First-principles data

[r2SCAN+D4] InI [Cmcm]: calculated band gap = 1.52 eV